Computed values

1. NiF2 (110), reaction Ni* + 2 F* + Hacac(g) → Ni vacancy + NiF(acac)(g) + HF(g) at a top Ni atom (originally bonded to 5 F), 1.20 nm^2 surface supercell: RPBE//r²SCAN+rVV10 (remark: r2SCAN+rVV10 missed its lab check on which materials etch) overall ΔE per removed atom 2.16 eV
2. HfF4(100), reaction Hf* + 4 F* + 3 SiH4(g) → Hf vacancy + HfH3F(g) + 3 SiH3F(g) at a top Hf atom (originally bonded to 6 F), 1.52 nm² cell: r²SCAN+rVV10 (remark: this method missed its lab check on which materials etch) overall ΔE per removed atom 7.17 eV
3. fivefold-coordinated site on the α-AlF3 (01-12) surface, reaction Al* + 3 F* + HCl(g) → Al vacancy + AlF2Cl(g) + HF(g) at a top Al atom (originally bonded to 5 F), 1.92 nm^2 surface supercell: rev-vdW-DF2//r²SCAN+rVV10 (remark: r2SCAN+rVV10 missed its lab check on which materials etch) overall ΔE per removed atom 4.99 eV
4. LaF3(0001), reaction La* + 3 F* + 3 Hhfac(g) → La vacancy + La(hfac)3(g) + 3 HF(g) at a top La atom (originally bonded to 9 F), 1.33 nm² cell: r²SCAN+rVV10 (remark: this method missed its lab check on which materials etch) overall ΔE per removed atom 5.12 eV
5. chlorinated monoclinic HfO2(-111), with 9.2 Cl per nm², reaction Hf* + 4 Cl* + 3 H(Me2amd)(g) → Hf vacancy + HfCl(Me2amd)3(g) + 3 HCl(g) (Me2amd = N,N'-dimethylacetamidinate) at a top Hf atom (originally bonded to 4 O and 3 Cl), 1.31 nm² cell: ωB97M-V//r²SCAN+rVV10 (remark: r2SCAN+rVV10 missed its lab check on which materials etch; includes the strain of a crowded layer; may include a rearrangement of the surface) overall ΔE per removed atom 2.07 eV
6. fluorinated α-Al2O3(0001), with 15.3 F per nm², reaction Al* + 3 F* + 2 NMe3(g) → Al vacancy + AlF3(NMe3)2(g) at a top Al atom (originally bonded to 3 O and 3 F), 1.37 nm² cell: rev-vdW-DF2//r²SCAN+rVV10 (remark: not checked against measurements) overall ΔE per removed atom 1.20 eV
7. (100) HfF4 with one additional HfF4 unit, reaction Hf* + 4 F* + SiI4(g) → HfF3I(g) + SiFI3(g) at the added Hf atom (originally bonded to 6 F), 1.52 nm^2 surface supercell: rev-vdW-DF2//r²SCAN+rVV10 (remark: r2SCAN+rVV10 missed its lab check on which materials etch) overall ΔE per removed atom 1.25 eV
8. CoCl2 (10-14), reaction Co* + 2 Cl* + Hacac(g) → Co vacancy + CoCl(acac)(g) + HCl(g) at a top Co atom (originally bonded to 5 Cl), 1.49 nm^2 surface supercell: r²SCAN+rVV10 (remark: this method missed its lab check on which materials etch) overall ΔE per removed atom 2.45 eV
9. GaF3 bulk [R-3c], etch reaction GaF3(s) + HCOOH(g) → GaF2(HCOO)(g) + HF(g): rev-vdW-DF2//r²SCAN+rVV10 (remark: only r2SCAN+rVV10 has a lab check's verdict) overall ΔE per removed atom 1.83 eV
10. InF3 bulk [R-3c], etch reaction InF3(s) + 3 HBr(g) → InBr3(g) + 3 HF(g): r²SCAN+rVV10 overall ΔE per removed atom 1.16 eV
11. ScF3(100) slab at its fivefold-coordinated site, reaction Sc* + 3 F* + CH3OH(g) → Sc vacancy + ScF2(OCH3)(g) + HF(g) at a top Sc atom (originally bonded to 5 F), 1.62 nm^2 surface supercell: r²SCAN+rVV10 (remark: this method missed its lab check on which materials etch; the vacancy's form may be peculiar to r2SCAN+rVV10) overall ΔE per removed atom 5.91 eV
12. bulk YF3 [Pnma], etch reaction YF3(s) + 3 Hacac(g) → Y(acac)3(g) + 3 HF(g): r²SCAN+rVV10 overall ΔE per removed atom 3.43 eV
13. NiCl2(10-14), reaction Ni* + 2 Cl* + N2H4(g) → Ni vacancy + NiCl2(N2H4)(g) at a top Ni atom (originally bonded to 5 Cl), 1.44 nm² cell: HSE06-D3(BJ)//r²SCAN+rVV10 (remark: not checked against measurements) overall ΔE per removed atom 2.00 eV
14. bare Cr2O3(01-12), reaction Cr* + 3 Hhfac(g) → Cr vacancy holding 3 H + Cr(hfac)3(g) at a top Cr atom (originally bonded to 5 O), 1.32 nm² cell: rev-vdW-DF2//r²SCAN+rVV10 (remark: r2SCAN+rVV10 missed its lab check on which materials etch) overall ΔE per removed atom -2.21 eV
15. MgCl2(10-14), reaction Mg* + 2 Cl* + 2 C2H6(g) → Mg vacancy + Mg(C2H5)2(g) + 2 HCl(g) at a top Mg atom (originally bonded to 5 Cl), 1.56 nm² cell: rev-vdW-DF2//r²SCAN+rVV10 (remark: r2SCAN+rVV10 missed its lab check on which materials etch) overall ΔE per removed atom 7.77 eV
16. ZrF4 bulk [C2/c], etch reaction ZrF4(s) + CH4(g) → ZrF3(CH3)(g) + HF(g): RPBE//r²SCAN+rVV10 (remark: only r2SCAN+rVV10 has a lab check's verdict) overall ΔE per removed atom 2.70 eV
17. fluorinated β-Ga2O3(010), with 11.6 F per nm², reaction Ga* + 3 F* + Zn(C2H5)2(g) → Ga vacancy + GaF2(C2H5)(g) + ZnF(C2H5)(g) at a top Ga atom (originally bonded to 3 F and 2 O), 1.37 nm² cell: r²SCAN+rVV10 (remark: this method missed its lab check on which materials etch; the surface is metastable, as it has a lower form) overall ΔE per removed atom 4.24 eV
18. AlOF in amorphous form, reaction Al* + 3 F* + 2 HCOOH(g) → Al vacancy + AlF(HCOO)2(g) + 2 HF(g) at a top Al atom (originally bonded to 4 F and 2 O), 1.39 nm² cell of a rebuilt version of the surface: ωB97M-V//r²SCAN+rVV10 (remark: r2SCAN+rVV10 missed its lab check on which materials etch; one site of one small amorphous model) overall ΔE per removed atom 5.18 eV
19. F-terminated bixbyite In2O3(111) (3.4 F nm⁻²), reaction In* + 3 F* + HBr(g) → In vacancy + InF2Br(g) + HF(g) at a top In atom (originally bonded to 3 O and 3 F), 1.78 nm^2 surface supercell: RPBE//r²SCAN+rVV10 (remark: r2SCAN+rVV10 missed its lab check on which materials etch) overall ΔE per removed atom 3.05 eV
20. LiF bulk [Fm-3m], etch reaction LiF(s) + C2H6(g) → Li(C2H5)(g) + HF(g): HSE06-D3(BJ)//r²SCAN+rVV10 (remark: only r2SCAN+rVV10 has a lab check's verdict) overall ΔE per removed atom 5.88 eV